Computed values

Compound	Space group	System	Functional	Remark	Result
aqueous oxidation of the Si-B bond of SiH2(OH)-BH3⁻ (a cluster model of boron-doped silicon) by H2O2 with NH3	-	3 further explicit waters, etchant at 1 mol/L, its parts already together, one-step oxidation	LC-ωPBE-D3(BJ)/SMD//B3LYP-D4	this method missed its lab check	complexation free energy at 25 °C (reactant complex minus separated reactants) 24.3 kJ mol⁻¹; ΔG‡ relative to separated reactants (Si-O and B-O forming, Si-B and O-O breaking, 25 °C) 133.5 kJ mol⁻¹; relative Gibbs energy of the post-reaction complex (25 °C, separated reactants as zero) -454.4 kJ mol⁻¹
the reaction SiI3* → SiI2* + I* on Ni-terminated δ-Ni2Si(100) (axes b < a < c) precovered with 13.4 Si per nm²	-	1.05 nm² cell	rev-vdW-DF2	the surface itself rearranges	I-Si bond length in the transition state (breaking bond) 3.38 Å; absolute value of the transition-state imaginary frequency, frozen slab 136 cm⁻¹; Bader charge on the adsorbate in the transition state (net) -0.43 e; ZPE correction to the forward barrier -0.02 eV
otherwise clean 2×2-reconstructed GaAs(111)A	-	reaction Cl* + H* → HCl(g) (recombinative desorption) at two bonded surface atoms (Ga-Cl and As-H), 1.66 nm² cell	transition-state theory on ωB97M-V//r2SCAN+rVV10	r2SCAN+rVV10 missed its lab check on barriers	log₁₀ of the first-order rate constant for barrier crossing at 400 °C, in s⁻¹ 3.3; log₁₀ of the first-order rate constant for barrier crossing at 550 °C, in s⁻¹ 5.1; log₁₀ of the first-order rate constant for barrier crossing at 700 °C, in s⁻¹ 6.3
hydroxylated α-Al<sub>2</sub>O<sub>3</sub>(0001) slab carrying 15.3 bridging OH groups per square nanometre	-	reaction O-H* + B(OiPr)3 → O-B(OiPr)2* + iPrOH (first ligand exchange), 1.37 nm² cell	r2SCAN+rVV10	-	theoretical initial band gap E<sub>g</sub> of the thin slab with its surface states 4.97 eV; theoretical energy gap of the reacted thin slab including surface states once any gaseous product has left 4.86 eV
a shorted capacitor of polar (Pca21) Hf0.5Zr0.5O2 (001) between Ti-ended TiN(111) electrodes	-	8 cation planes thick, ordered alloy, rock-salt TiN strained to fit the film, abrupt single-domain model, polarization counted from cubic fluorite, polarized from bottom to top, with one added H atom between cation planes 1 and 2 from the bottom, one per 79 Å², neutral cell, planes counted from the interface that the polarization points away from	r2SCAN+rVV10	not checked against measurements; the defect may be spread over several sites; the film became distorted at an interface	DOS at the Fermi level in cation layer 1 0.23 per eV per cation; DOS at the Fermi level in cation layer 2 0.0094 per eV per cation; DOS at the Fermi level in cation layer 3 0.0011 per eV per cation; DOS at the Fermi level in cation layer 4 0.00028 per eV per cation; DOS at the Fermi level in cation layer 5 0.0012 per eV per cation; DOS at the Fermi level in cation layer 6 0.016 per eV per cation
alpha-quartz silica	P3<sub>2</sub>21	zirconium-zirconium pair (Zr<sub>Si</sub>–Zr<sub>Si</sub>), charge +1, spin 1/2, about C1 symmetry, nucleus: Zr with 4 O at 1.91 to 2.10 Å, part of the defect, 2.1 Å from the atom with the most spin	PBEsol on HSE06 geometries	the sign means little, as η is near 1	quadrupolar coupling constant of ⁹¹Zr -23.9 MHz
polar o-HfO<sub>2</sub> co-doped on the cation sublattice with Ba (6.25%) and W (6.25%)	-	stress-free, one quasi-random Hf28Ba2W2O64 cell, single domain, axis 1 the long one and 3 along the polarization as counted from fluorite	r2SCAN+rVV10	not checked against measurements	piezoelectric stress constant e33 -1.89 C/m2; piezoelectric stress constant e31 -2.69 C/m2; piezoelectric stress constant e32 -1.62 C/m2; piezoelectric stress constant e15 -0.31 C/m2; piezoelectric stress constant e24 0.63 C/m2
bare θ-TaN(0001), ending in Ta	-	F atom (in F4Mo; bonded to Mo, and to Ta of the surface; one of 2 alike) of reacted MoF6 (split into F4Mo (on Ta) and 2 × F (on Ta)), coverage 1.12 per nm²	RPBE ΔSCF on r2SCAN+rVV10 geometries	not checked against measurements; the surface is metastable, as it has a lower form; other products may be lower	F 1s BE shift (after adding the work function of the surface without adsorbates, reference: F attached to Mo in MoF<sub>6</sub> vapor) -2.97 eV